DFT results

A Zn atom (bonded to 4 O; 2.48 Å from the defect) at interstitial H (charge +1; as a hydroxyl; nearest metals Ga at 2.4 Å, Zn at 2.5 Å, In at 2.7 Å, Ga at 2.8 Å and In at 3.1 Å) in InGaZnO4 (amorphous) was studied in HSE06 on r2SCAN geometries (remark: such values missed their lab check; a learned potential made the glass), where its ⁶⁷Zn NQCC (C_Q) equals 19.1 MHz.